DFT results

Cl at the (11-22)[1-100] symmetric tilt grain boundary in hcp Ru (substituting on the most compressed Ru site, one solute atom per 0.95 nm²) was studied in r2SCAN meta-GGA (remark: this method missed its lab check), where its segregation energy from a substitutional site in bulk Ru (negative if bound) equals -0.16 eV.